Computed values

Pt2ZrTiS8, nanosheet by LAK → orientationally averaged effective hole mass (harmonic average) 0.657 m₀
MgCdZnS3 (#156) by DFT (PBE) → orientationally averaged effective hole mass (harmonic average) 0.523 m₀, modulus of rigidity (Hill average) 21.39 GPa, polycrystalline Young's modulus (Hill) 57.18 GPa, elastic stiffness c11 91.44 GPa, elastic stiffness c12 42.41 GPa
Hf3Zr2O10 (#166), biaxially strained by +3% in the (10-10) plane by DFT (PBEsol) → orientationally averaged effective hole mass (harmonic average) 0.707 m₀, strain energy 19.85 meV/atom, direction-averaged in-plane stress σ_ip (positive for tension) 9.856 GPa
LiInSeTe (#24), biaxially strained by -0.75% in the (001) plane by DFT (PBE) → orientationally averaged effective hole mass (harmonic average) 0.393 m₀, strain energy 0.373 meV/atom, direction-averaged in-plane stress σ_ip (positive for tension) -0.238 GPa
ZrHfO4 (#14), same cell size and shape as ZrTiO4 by r2SCAN meta-GGA → orientationally averaged effective hole mass (harmonic average) 2.707 m₀
SnWO5 (Pm), +1.6% biaxial strain in the (001) plane by DFT (PBE) → orientationally averaged effective hole mass (harmonic average) 2.159 m₀
cuprous selenide (Cu2Se) (#224), pressurized to 4.5 GPa by PBEsol+D3 (remark: doubtful) → orientationally averaged effective hole mass (harmonic average) 0.536 m₀; vs lab value: Cu2Se (phase not stated) at ambient pressure: hole mass 0.5 m_e (300 K, approximate)
KBiHf2O6 (C2/m) by PBEsol+U → orientationally averaged effective hole mass (harmonic average) 0.690 m₀
Ge4SSe2Te (#6), +1.5% strain applied along the [001] axis by rev-vdW-DF2 (remark: doubtful) → orientationally averaged effective hole mass (harmonic average) 0.520 m₀
Na2YAuCl6 (Fm-3m), at 6 GPa by WC → orientationally averaged effective hole mass (harmonic average) 0.631 m₀
Zn5Ge3O8 (Cm), at 1 GPa by DFT-LDA (remark: doubtful) → orientationally averaged effective hole mass (harmonic average) 1.553 m₀
CdZn2S3 (#156), (0001) plane strained biaxially by +1.6%, remaining dimensions unchanged by DFT (PBE) → orientationally averaged effective hole mass (harmonic average) 0.455 m₀
cubic barium dichloride, +1% strain applied along the [001] axis by WC → orientationally averaged effective hole mass (harmonic average) 1.149 m₀
MgZnGa4O8 (#216) by DFT (PBEsol) → orientationally averaged effective hole mass (harmonic average) 2.529 m₀
SiGeO4 (#1), pressurized to 4 GPa by SCAN → orientationally averaged effective hole mass (harmonic average) 2.333 m₀
GaAlP2 (R3m), +1% biaxial strain in the (11-20) plane by PBE+D3(BJ) → orientationally averaged effective hole mass (harmonic average) 0.285 m₀
Ba2ZrTiO6 (Fm-3m), at 7.5 GPa by DFT (PBE) (remark: doubtful) → orientationally averaged effective hole mass (harmonic average) 1.213 m₀
NaAgBr2 (P3m1) by TPSS → orientationally averaged effective hole mass (harmonic average) 1.092 m₀
Mo4SSe7 (#156), biaxially strained by -2% in the (0001) plane by rev-vdW-DF2 → orientationally averaged effective hole mass (harmonic average) 1.613 m₀, strain energy 11.85 meV/atom, direction-averaged in-plane stress σ_ip (positive for tension) -4.724 GPa
ScIn3O6 (#164) by DFT (PBEsol) (remark: doubtful) → orientationally averaged effective hole mass (harmonic average) 2.275 m₀
LaHf2TaO8 (#82) by DFT (PBE) (remark: doubtful) → orientationally averaged effective hole mass (harmonic average) 2.157 m₀
demicheleite-(Br) (bismuth sulfide bromide), biaxially strained by +2% in the (010) plane by r²SCAN+D4 (remark: doubtful) → orientationally averaged effective hole mass (harmonic average) 1.388 m₀
Mg6S5Se (P3m1) by DFT (PBEsol) → orientationally averaged effective hole mass (harmonic average) 0.704 m₀
Sc2GaAl3N6 (#8), +1% strain applied along the [001] axis by DFT-LDA (remark: doubtful) → orientationally averaged effective hole mass (harmonic average) 4.782 m₀